Computed values

According to PBE, a neutral In vacancy (site 3 of 3) in In3AlO6 in R3 (40-atom cell) has a net spin moment of the cell of 2.999 μB and a largest spin moment on one atom of 0.356 μB.
At the rVV10 level, substitutional Cl on the Se site (Cl$_\text{Se}$) (3-fold site) in Cu$_3$Co$_3$S$_4$Se$_2$ in P3m1 (16.7% Cl-doped) (remark: doubtful) shows a net spin moment of the cell of 4.59 μB.
At the r²SCAN level, substitutional Bi on the Mn site (Bi$_\text{Mn}$) in rutile MnF$_2$ in P4$_2$/mnm (1 out of 8) (remark: doubtful: the run may have ended in a false, metastable or unconverged electronic or spin state) shows a net spin moment of the cell of 4 μB.
At the PBE level, substitutional C on the N site (C$_\text{N}$) (next to 3 Al and 3 Y) in YScAl$_2$N$_4$ in R$\bar{3}$m (1 out of 16) (remark: doubtful) shows a net spin moment of the cell of 0.436 μB and a largest spin moment on one atom of 0.218 μB.
According to revPBE, substitutional Cu on the Zn site (Cu$_\text{Zn}$) (site 5 of 5) in MgZn$_5$O$_6$ in P1 (1 out of 10) has a net spin moment of the cell of 1 μB and a largest spin moment on one atom of 0.573 μB.
According to PBE, a neutral N-on-S antisite defect (N$_\text{S}$) in CdZnC$_4$N$_4$S$_4$ in I$\bar{4}$ (simulation box of 28 atoms) has a net spin moment of the cell of 1 μB and a largest spin moment on one atom of 0.592 μB.
At the LDA level, substitutional P on the O site (P$_\text{O}$) in Bi$_2$O$_2$Se in I4/mmm (1 out of 10) (remark: doubtful) shows a net spin moment of the cell of 0.001 μB and a largest spin moment on one atom of 0.000 μB.
At the PBE level, a neutral Sb interstitial in Al4Sb3P in P-43m (32-atom cell) (remark: doubtful: the moment doesn't fit the electron count, so bands are partly filled on this k-mesh) shows a net spin moment of the cell of 0.746 μB and a largest spin moment on one atom of 0.350 μB.
At the PBE level, a neutral Y vacancy in M'-YTaO4 in P2/c (24-atom cell) shows a net spin moment of the cell of 3.001 μB and a largest spin moment on one atom of 0.428 μB.
At the r²SCAN level, F substituting for O in ZnCr2O4 in I41/amd (1 in 16) shows a net spin moment of the cell of 0.977 μB and a largest spin moment on one atom of 2.685 μB.
At the PBE level, a neutral vacant Fe site (Va$_\text{Fe}$) in B2 CoFe in Pm$\bar{3}$m (simulation box of 32 atoms) shows a net spin moment of the cell of 69.66 μB and a largest spin moment on one atom of 2.841 μB.
According to LDA, neutral interstitial N (N$_\text{i}$) in Sn$_3$Ge$_3$N$_8$ in R$\bar{3}$m (simulation box of 28 atoms) (remark: doubtful) has a net spin moment of the cell of 0.151 μB and a largest spin moment on one atom of 0.075 μB.
According to r2SCAN+D3(BJ), substitutional Ga on the Si site (Ga$_\text{Si}$) in alpha-quartz SiO$_2$ in P3$_1$21 (1 out of 9) has a net spin moment of the cell of 1 μB and a largest spin moment on one atom of 0.179 μB.
At the r²SCAN level, a neutral Al vacancy in Al4As3P in P-43m (32-atom cell) shows a net spin moment of the cell of 3.001 μB and a largest spin moment on one atom of 0.314 μB.
According to PBEsol, a neutral vacant Zr site (Va$_\text{Zr}$) in HfZrO$_4$ in Pmn2$_1$ (simulation box of 24 atoms) has a net spin moment of the cell of 3.938 μB and a largest spin moment on one atom of 0.669 μB.
According to r²SCAN, substitutional Bi on the Sn site (Bi$_\text{Sn}$) (site 2 of 2) in MgZnSn$_2$O$_6$ in R3 (1 out of 8) has a net spin moment of the cell of 1 μB and a largest spin moment on one atom of 0.170 μB.
At the PBE+D3(BJ) level, a neutral Ga-on-Te antisite (site 1 of 3) in Ga4Te3Se in P3m1 (under +2.25% of biaxial strain in the (0001) plane, 32-atom cell) (remark: doubtful: the moment doesn't fit the electron count, so bands are partly filled on this k-mesh) shows a net spin moment of the cell of 0.778 μB and a largest spin moment on one atom of 0.100 μB.
At the PBE level, substitutional Co on the Ga site (Co$_\text{Ga}$) in Ag$_2$GaAlS$_4$ in I$\bar{4}$ (1 out of 5) (remark: doubtful: the moment doesn't fit the electron count, so bands are partly filled on this k-mesh) shows a net spin moment of the cell of 3.641 μB and a largest spin moment on one atom of 2.229 μB.
At the r²SCAN level, a neutral vacant Sb site (Va$_\text{Sb}$) in K$_2$SbNbO$_6$ in Pmm2 (simulation box of 40 atoms) shows a net spin moment of the cell of 5 μB and a largest spin moment on one atom of 0.727 μB.
According to r²SCAN, the neutral Li interstitial (Li$_\text{i}$) in GaAl$_2$N$_3$ in P3m1 (simulation box of 24 atoms) (remark: doubtful) has a net spin moment of the cell of 0.250 μB and a largest spin moment on one atom of 0.006 μB.
According to rSCAN, substitutional Si on the B site (Si$_\text{B}$) in GaAl$_2$BAs$_4$ in Pm (1 out of 4) (remark: doubtful: the moment doesn't fit the electron count, so bands are partly filled on this k-mesh) has a net spin moment of the cell of 0.731 μB and a largest spin moment on one atom of 0.096 μB.
According to PBE+D3(BJ), a neutral In vacancy (next to 1 As and 3 P) in In2PAs in R3m (28-atom cell) (remark: doubtful: the moment doesn't fit the electron count, so bands are partly filled on this k-mesh) has a net spin moment of the cell of 2.039 μB and a largest spin moment on one atom of 0.308 μB.
According to SCAN, substitutional vanadium on the Si site in willemite-II Si$_3$N$_4$ (1 out of 12) has a net spin moment of the cell of 1 μB and a largest spin moment on one atom of 0.990 μB.
At the WC level, B substituting for Si (site 1 of 2) in HfSnSi2O8 in I-4m2 (25% B) shows a net spin moment of the cell of 1 μB and a largest spin moment on one atom of 0.143 μB.
According to PBEsol, substitutional O on the Cl site (O$_\text{Cl}$) in KCl in Immm (biaxial ε$_∥$ = -1% on (110), doping level 1/16) has a net spin moment of the cell of 1 μB.
According to r²SCAN, a neutral vacant Zn site (Va$_\text{Zn}$) (site 3 of 3) in MgZnO$_2$ in P3m1 (simulation box of 48 atoms) has a net spin moment of the cell of 2 μB and a largest spin moment on one atom of 0.276 μB.
According to r2SCAN+rVV10, N substituting for O in TiO2-II in Pbcn (1 in 16) has a net spin moment of the cell of 1 μB and a largest spin moment on one atom of 0.622 μB.
At the revPBE level, a neutral B vacancy in AlBP2 in P-4m2 (32-atom cell) (remark: doubtful: the moment doesn't fit the electron count, so bands are partly filled on this k-mesh) shows a net spin moment of the cell of 0.792 μB and a largest spin moment on one atom of 0.064 μB.
According to optB86b-vdW, substitutional Se on the F site (Se$_\text{F}$) (site 3 of 3) in InBF$_4$ in Pnma (1 out of 16) (remark: doubtful) has a net spin moment of the cell of 0.499 μB and a largest spin moment on one atom of 0.189 μB.
At the PBE level, substitutional C on the N site (C$_\text{N}$) (next to 2 Al) in YScAl$_4$N$_6$ in Cm (8.33% C-doped) shows a net spin moment of the cell of 0.997 μB and a largest spin moment on one atom of 0.317 μB.
According to optB86b-vdW, Mn substituting for Cu (site 1 of 2) in kesterite Cu2ZnSnSe4 in I-4 (under +2.4% of biaxial strain in the (001) plane, 1 in 8) (remark: doubtful: the moment doesn't fit the electron count, so bands are partly filled on this k-mesh) has a net spin moment of the cell of 4.445 μB and a largest spin moment on one atom of 4.022 μB.
At the PW91 level, a neutral O vacancy (site 2 of 3) in MgTaNbO6 in P42nm (36-atom cell) (remark: doubtful: the moment doesn't fit the electron count, so bands are partly filled on this k-mesh) shows a net spin moment of the cell of 0.964 μB and a largest spin moment on one atom of 0.345 μB.